Crystal, System, Theory, Remark, "Formation energy of the added O (relative to O2 at 0 K, uncorrected) [eV]"
a shorted capacitor of polar (Pca21) Hf0.5Zr0.5O2 (111) between Ru(0001) electrodes, "6 cation planes thick, ordered alloy, hcp Ru strained to fit the film, abrupt single-domain model, polarization counted from cubic fluorite, polarized from bottom to top, with one added O atom in the bottom electrode, one per 45 Å², neutral cell", RPBE on r²SCAN+rVV10 geometries, not checked against measurements, 0.77